MgO₆SnZn₄ (space group Cm, monoclinic) by SevenNet-l3i5 (machine-learned potential) (remark: doubtful: the cell and its end members may not have kept one structure) => energy of mixing from MgZn2O3 and SnZn2O3 in the Cm structure 29.80 meV/atom
Si₅Sn (space group Fmm2, orthorhombic), Si_Sn× (site 2 of 2), 36-atom host supercell by DFT-r2SCAN (remark: doubtful) => computed gap between filled and empty levels 0.364 eV
InAlO3 (space group R3c) by HSE06@PBE => computed smallest direct gap 3.863 eV
Mg₃P₂ (space group P-3m1, trigonal) by PBE+D3 => computed band gap 1.20 eV; vs expt.: Mg3P2 (Ia-3): band gap 1.6 eV (approximate value)